Computed values

| Formula | Symmetry | System | Method | Remark | Result |
|---|---|---|---|---|---|
| La₂Hf₂O₇ with an amorphous structure | - | reaction Hf-O + H2O → Hf-OH + H-O of one molecule with one Hf-O bond, at one typical bond | rev-vdW-DF2 on r²SCAN+rVV10 geometries | the same calculation in r2SCAN+rVV10 missed its lab check on reaction energies; a learned potential made the glass; the search is unsure in glasses with a metal; many such bonds gave no path; the energy may include a settling of the glass | reaction energy (from the free gas and the empty glass, negative if favourable) -0.28 eV |
| monoclinic hafnium(IV) oxide | P2₁/c | In_Hf-Nb_Hf complex, defect charge of 0 | r2SCAN | - | Bader charge of O (one atom 1.2 Å from the defect's centre) -1.19 e; Bader charge of O (one atom 1.4 Å from the defect's centre) -1.31 e; Bader charge of O (one atom 2.5 Å from the defect's centre) -1.28 e; Bader charge of O (one atom 2.7 Å from the defect's centre) -1.31 e; Bader charge of O (one atom 2.8 Å from the defect's centre) -1.33 e; Bader charge of O (one atom 2.9 Å from the defect's centre) -1.31 e |
| NH₃-assisted hydrolysis of the Si–Si bond in the silicon cluster model SiH₂(OH)-SiH₃ in aqueous solution | - | 3 additional explicit water molecules, 1 M etchant, associative mechanism | ωB97M-V/C-PCM//B3LYP-D4 | this method missed its lab check | Gibbs energy of the product complex relative to the separated reactants (25 °C) -80.7 kJ/mol |
| bixbyite In2O3 | Ia-3 | Ge on In's site next to Mg on In's site, charge 0, on the In site with 6 O at 2.18 Å and the In site with 6 O at 2.13 to 2.23 Å, atom: Mg with 6 O at 2.06 to 2.38 Å, part of the defect | PBEsol ΔSCF on r²SCAN geometries | such values missed their lab check, which had only other elements; the frozen core may make Mg's shifts 10 to 20% too large | core-level Mg 2p binding-energy shift (relative to Mg on In's site at charge -1) 0.52 eV |
| reactant complex of the gas-phase reaction Ru(dmpd)2 + Si(OH)(NH2)3 → Ru(OSi(NH2)3)(dmpd) + Hdmpd | - | singlet; second reactant: a molecular model of a silanol on nitride; surface modeled: silicon nitride; Hdmpd: 2,4-dimethyl-1,3-pentadiene, dmpd: 2,4-dimethylpentadienyl | ωB97X-D3(BJ) | - | entropy at 298 K and 1 bar relative to the separated reactants -180.7 J/(mol K); total Hirshfeld charge on the first reactant's atoms 0.04 e |
| the aqueous cleavage of the Ge-Si bond of Ge(SiH3)3-SiH3 (a cluster model of SiGe) by water (helped by NH3) | - | 3 further explicit waters, etchant at 1 mol/L, an alternative to the lowest path found, direct path with no adduct | r²SCAN-D4/SMD//B3LYP-D4 | this method missed its lab check; ωB97M-V's barriers for Ge and SiGe are far above those from measured etch rates | Gibbs energy barrier at 25 °C (largest rise from the reactants or any minimum reached first) 177.0 kJ/mol |
| the reaction cyclo[C(CC)CCHCHCH]* → cyclo[C(CC)CCCHCH]* + H* on Al/Ru-terminated RuAl(110) | - | - | harmonic transition-state theory on rev-vdW-DF2 | this method missed its lab check on barriers | log10 of the forward rate constant in s⁻¹ (200 °C) 4.7; log10 of the forward rate constant in s⁻¹ (300 °C) 6.2; log10 of the forward rate constant in s⁻¹ (400 °C) 7.3; log10 of the backward rate constant in s⁻¹ (300 °C, per site at unit coverages) 5.7 |
| N out-diffusion at the Ni/Si-terminated NiSi(010) surface | - | b < a < c, N adlayer at 5.2 nm⁻² (3/cell), most weakly held adatom, most stable subsurface site (≤ 2.15 Å) to most stable surface site, coadsorbed atoms left on the surface | BEEF-vdW + harmonic transition-state theory on rescaled rev-vdW-DF2 geometries and vibrations | not checked against measurements | log10 of the rate constant in s⁻¹ (200 °C) 11.5; log10 of the rate constant in s⁻¹ (300 °C) 11.8; log10 of the rate constant in s⁻¹ (400 °C) 12.0 |
| rock salt AlN with Be on 12.5% of the cation sites and Zr on 12.5% of the cation sites | - | stress-free, one quasi-random Al36Be6Zr6N48 cell | LDA | the same calculation in r2SCAN+rVV10 missed its lab check | energy relative to the wurtzite phase 152.6 meV per formula unit |
| gaseous SiMe(NMe2)3 | - | name: tris(dimethylamino)(methyl)silane | G0W0@ωB97X-D3(BJ)//ωB97X-D3(BJ) | - | binding energy of occupied level 7 (counted from the highest, with levels of like energy grouped) 14.9 eV; binding energy of occupied level 8 (counted from the highest, with levels of like energy grouped) 15.4 eV; binding energy of occupied level 9 (counted from the highest, with levels of like energy grouped) 16.2 eV; binding energy of occupied level 10 (counted from the highest, with levels of like energy grouped) 17.1 eV |
| HfN | Fm-3m | free-standing 1.17 nm thick (111) film, 9 atomic layers, both faces Hf-terminated, 300 K, current along [10-1], by projection on atomic spheres | r2SCAN | magnetic here, unlike the bulk, perhaps spuriously; functionals differ widely on its moments | share of the ballistic conductance (layer 1 from the top, Hf) 23.2 %; share of the ballistic conductance (layer 2 from the top, N) 3.2 %; share of the ballistic conductance (layer 3 from the top, Hf) 9.2 %; share of the ballistic conductance (layer 4 from the top, N) 3.7 %; share of the ballistic conductance (layer 5 from the top, Hf) 21.5 % |
| gas-phase dissociative electron attachment e⁻ + Pt(OH)(Me-amd) → Pt(Me-amd) + OH⁻ | - | Me-amd: N,N'-dimethylacetamidinato | PBE0-D3(BJ)//ωB97X-D3(BJ) | not checked against measurements | thermochemical threshold energy at 0 K 2.57 eV |
| reaction Sc(MeCp)3* → Sc(MeCp)2* + (MeCp)* on Al/Sc-terminated Al3Sc(111) precovered with 3.4 C2H5 per nm² | - | slab cell with a surface area of 2.03 nm² | optB88-vdW//rev-vdW-DF2 | the same calculation in rev-vdW-DF2 missed its lab check on clean surfaces' barriers; the barrier may be too high, as the path starts above the reactants' lowest state; only an estimate, as no saddle converged | energy of the transition state relative to the gas-phase reactant 0.33 eV |
| HCHO on Cp-precovered Ru(0001) (1.9 Cp/nm²) | - | slab cell with a surface area of 1.59 nm² | r²SCAN+rVV10//rev-vdW-DF2 | the same calculation in rev-vdW-DF2 missed its lab check on clean surfaces | adsorption energy (negative if bound) -1.72 eV |
| hydroxylated α-Al₂O₃(0001) slab bearing 15.3 bridging OH per square nanometer of surface | - | band of the antisymmetric C-H stretch of CH3 bonded to Al (4 modes per cell) at the reacting site after the step O-SiMe3* + AlMe3 → O-AlMe2* + SiMe4 (earlier: SiMe3(NMe2) binds at O-H and loses NMe2 as HNMe2), 1.4 nm² per periodic cell | PBEsol | such values missed their lab check in r2SCAN+rVV10; the product may have lower forms | harmonic wavenumber (intensity-weighted mean) 3004 cm-1 |
| titanium disilicide | Cmcm | interstitial gallium (Gaᵢ) diffusion, axes a < c < b | RPBE on r²SCAN geometries | not checked against measurements | migration barrier (along [100]) 1.03 eV; migration barrier (within the (010) plane) 1.12 eV; migration barrier (in all three dimensions) 1.99 eV; solution energy at the highest saddle (against bulk Ga) 5.16 eV; energy of the true interstitial above the lowest form, where it takes a host atom's site 0.43 eV; migration barrier as a true interstitial, never resting on a host atom's site 1.73 eV |
| H-covered Si(110) with one adatom bound to each topmost Si | - | etch step (*Si)(*SiH)Si(OH)2 + HF(g) → (*Si)SiF(OH)2 + *SiH2 (HF breaking the Si-Si chain bond; once the site has reacted with 1 H2O), A_cell = 1.25 nm² | r²SCAN+rVV10 | - | Si-F distance at the transition state (a bond that the reaction forms) 1.99 Å; Si-H distance at the transition state (a bond that the reaction forms) 1.81 Å; F-H distance at the transition state (a bond that the reaction breaks) 1.15 Å; Si-Si distance at the transition state (a bond that the reaction breaks) 2.75 Å; lower bound on the transition state's imaginary frequency 820 cm-1 |
| HN(CH₃)₂ adsorbed on the Pt(111) surface | - | - | detailed balance with unit sticking on optB88-vdW//rev-vdW-DF2 | the same calculation in rev-vdW-DF2 missed its lab check on binding energies | log10 of the desorption rate constant in s⁻¹ (200 °C) 1.9; log10 of the desorption rate constant in s⁻¹ (300 °C) 4.5; log10 of the desorption rate constant in s⁻¹ (400 °C) 6.3 |
| α-quartz silicon(IV) oxide | - | S_O-Sn_Si complex, most stable configuration of each charge state | HSE06 | the supercell may bias an open shell's anisotropy; not checked against measurements | lowest principal value of the elastic dipole (positive if it expands the crystal) (charge +1, Fermi level at the valence band top) -0.2 eV; middle principal value of the elastic dipole (positive if it expands the crystal) (charge +1, Fermi level at the valence band top) 4.3 eV; highest principal value of the elastic dipole (positive if it expands the crystal) (charge +1, Fermi level at the valence band top) 9.5 eV |
| a shorted capacitor of polar (Pca21) Hf0.5Zr0.5O2 (001) between O-ended RuO2(100) electrodes | - | 8 cation planes thick, ordered alloy, rutile RuO2 strained to fit the film, abrupt single-domain model, polarization counted from cubic fluorite, with 1/2 H added for each outermost cation at its top interface, polarized away from the top interface | r²SCAN+rVV10 | the same calculation in HSE06 missed its lab check; sensitive to spin | electron barrier (interface that the polarization points away from) 3.12 eV; electron barrier (interface that the polarization points toward) 2.00 eV; hole barrier (interface that the polarization points away from) 1.46 eV; hole barrier (interface that the polarization points toward) 2.59 eV |
| A-lanthanum sesquioxide | - | Al_La | r2SCAN | - | distance from the Al atom to its nearest neighbour, O (charge +2) 1.76 Å; displacement of the Al atom from the lattice site (charge +2) 0.62 Å; distance from the Al atom to its nearest neighbour, O (charge 0) 1.79 Å; displacement of the Al atom from the lattice site (charge 0) 0.86 Å; distance from the Al atom to its nearest neighbour, O (charge -1) 1.78 Å; displacement of the Al atom from the lattice site (charge -1) 0.85 Å |
| amorphous indium gallium zinc oxide with an atomic ratio of In:Ga:Zn = 1:4:1 | - | Ga atom (neighbours O at 1.86, 1.88, 1.90, 2.05 and 2.10 Å; nearest metal Zn at 3.08 Å; 4.56 Å from the defect) at an O vacancy with one H 3.7 Å away (charge 0; as H on metal; the missing O was bonded to 3 Ga; the metals nearest to the vacant site are Ga at 1.5 Å, Zn at 2.1 Å, Ga at 2.6 Å, Ga at 3.1 Å and In at 4.0 Å) | LAK on r²SCAN geometries | not checked against measurements; a learned potential made the glass; the isotropic part lacks core polarization; this form is never the stable one in HSE06 | isotropic ⁶⁹Ga hyperfine coupling 21.2 MHz; principal ⁶⁹Ga hyperfine value (smallest in size) 20.1 MHz; principal ⁶⁹Ga hyperfine value (middle in size) 20.6 MHz; principal ⁶⁹Ga hyperfine value (largest in size) 22.7 MHz |
| cleavage of the Ge–O bond by H₃PO₄ in water for the Ge(OH)F₂-OSiH₃ cluster model of oxidized SiGe | - | 3 additional explicit water molecules, 1 M etchant, associative mechanism | ωB97M-V/C-PCM//B3LYP-D4 | this method missed its lab check; in ωB97M-V/SMD it lies below a neighboring minimum, so is no barrier from that side | Gibbs energy of the third transition state relative to the separated reactants (H transfer, 25 °C) -20.7 kJ/mol; Gibbs energy of the fourth transition state relative to the separated reactants (H transfer, 25 °C) -4.6 kJ/mol |
| amorphous TeO2 | - | reaction Te-O + H2O → Te-OH + H-O of one molecule with one Te-O bond, lowest found in a search over such bonds | r²SCAN+rVV10 | barely checked against measurements; a learned potential made the glass; probably about 0.2 eV too low, to judge by coupled cluster on molecules; the molecule may have easier ways to react; a higher saddle may lie on the way | transition-state energy (relative to the free gas and the empty glass) 0.05 eV |